{"compound": "MoOCl4* → MoCl4* + O* on Mo(110) precovered with 23.2 B/nm²", "system": "surface cell area 1.12 nm²", "method": "harmonic transition-state theory on RPBE//rev-vdW-DF2", "remark": "an earlier saddle may be higher; may be too fast, as any rise to the separated fragments isn't counted", "log10 of the reactive sticking coefficient at 300 °C": -4.3}